Simulation summary

Within HSEsol, ferrous fluoride (FeF₂) (P4₂/mnm) is found to have a net magnetic moment μ of 0.00 Bohr magnetons per atom. When FeF2 (amorphous) is measured, the saturation moment per atom is 1.3 μB (film, approximate; saturated at high field, below 21 K, magnetization).